First-principles data

La2TiRuO6 (space group P4/mmm) | PBEsol | volume per atom: 12.0 Å^3/atom
FeCo (space group Cmmm) | PBEsol | energy relative to the P-6m2 phase: -65.96 meV/atom | Hill-averaged Poisson ratio: 0.307 | polycrystalline longitudinal elastic wave velocity vl: 6.311 km/s | isotropic aggregate VS: 3.329 km/s | ΘD (elastic): 500.1 K
MgCd3Zn2Te6 (space group P3m1), +2% biaxial strain in the (0001) plane, other dimensions held | PBE0@PBE | computed lowest direct band-gap energy E_dir: 2.348 eV
TaWMo2Se8 (space group Pmm2), +0.75% biaxial strain in the (010) plane | r2SCAN+D3(BJ) | longest W–neighbour distance in the first coordination sphere: 2.547 Å | relative change in the (010) interplanar spacing: -0.292 %
BN (boron nitride) (space group P-6m2) | non-SCC DFTB (tight binding) | mean density of states in a window of roughly ±0.2 eV centred on EF: 0.304 states/eV per atom | average vF: 4.005 10⁵ m/s | energy difference ΔE with respect to the wurtzite phase: 2426 meV/atom
Gd3Cu4Ga7 (space group C2/m) | PBE+U | formation enthalpy: -0.45 eV/atom
AlGaIn2O6 (space group P-6m2), 4 GPa | SevenNet-l3i5 (machine-learned potential) | volume per atom: 11.4 Å^3/atom
rock-salt cesium fluoride (space group Fm-3m), (001) in-plane biaxial strain of +3% | r²SCAN | lowest zone-center optical phonon frequency (negative if imaginary): 92.08 1/cm